Calculated properties

Compound	Space group	Theory	Remark	Magnetization M [μ_B/atom]
Zr2Ag	I4/mmm	r2SCAN	-	0.0
Y3Pt5Cu2	P4/mbm	r2SCAN	-	0.0
K₂NaFeO₃	P1̄, #2	r2SCAN	-	0.0
Mg₈Cd₁₅SiS₂₄	P1, #1	r²SCANh	-	0.0
Ba₆GeO₈	Fm3̄m, #225	r2SCAN	-	0.0
Np2Ir3Ga	P63/mmc	r2SCAN	-	0.0
G-type Ce₂Si₂O₇	-	r2SCAN	the magnetic order is undecided	0.2
Ho2Ta3Ge4	P21/c	r2SCAN	4f moments left out	0.0